Simulation summary

Formula	Space group	Case	Theory	Result
Mg2Pd8In	C2/m	-	r²SCAN	interband ε2 (3 eV) 10; interband ε2 (5 eV) 5.4
In3Ga8	Immm	-	r²SCAN	formation energy 0.07 eV/atom
La2MgMoO6	P-1	-	r2SCAN+U	electron effective mass 3.10 m_e
In2SnSe4	P-42m	-	r2SCAN+rVV10	electron mass (in the ab plane) 0.47 m_e; electron mass (along c) 0.30 m_e
Y2Pt4In3Sn	P-4m2	-	r²SCAN	unscreened plasma energy of free electrons 3.97 eV; least unscreened plasma energy over polarisations 2.57 eV; lowest plasmon 12.95 eV; plasmonic quality −ε1/ε2 at 633 nm 0.27; sunlight absorbed by an opaque piece 42 %; daylight through a 10 nm film 32 %
LaCu4As3	P4/mmm	-	r²SCAN	colour CIELAB (L*) 71; colour CIELAB (a*) 4; colour CIELAB (b*) 5; colour CIELAB (C*) 6
ScPaTe4	P2/m	-	r²SCAN	r2SCAN gap without the coupling 0.87 eV
Ni(BF4)F	C2/c	-	r2SCAN+U shifted to the HSE06 gap	refractive index at long wavelengths 1.41; electronic permittivity 2.00; refractive index at 589 nm 1.42; birefringence at long wavelengths 0.026; birefringence at 589 nm 0.028; Abbe number 97
Ba3Ag2Zn3	Cmcm	-	r²SCAN	interband ε2 (3 eV) 3.8; interband ε2 (5 eV) 3.2
Al2TeSe2	I41md	-	r2SCAN+rVV10	electron mass (in the ab plane) 0.41 m_e; electron mass (along c) 0.53 m_e
HfTi2Ru	P4/mmm	-	r²SCAN	interband ε2 (3 eV) 19; interband ε2 (5 eV) 10
AlRuIrO6	P-31c	193Ir Mössbauer spectrum	r²SCAN	isomer shift against Ir metal (Ir) -0.61 mm/s